Compound	Symmetry	Case	Theory	a-axis lattice thermal conductivity of a single 100 nm grain [W m⁻¹ K⁻¹]	Lattice thermal conductivity along the b axis within a single 100 nm grain [W m⁻¹ K⁻¹]	Intragrain lattice thermal conductivity along c for a grain size of 100 nm [W m⁻¹ K⁻¹]
MnLa4Si3O13	P6_3, no. 173	at 300 K	r2SCAN+U	1.5	1.5	1.7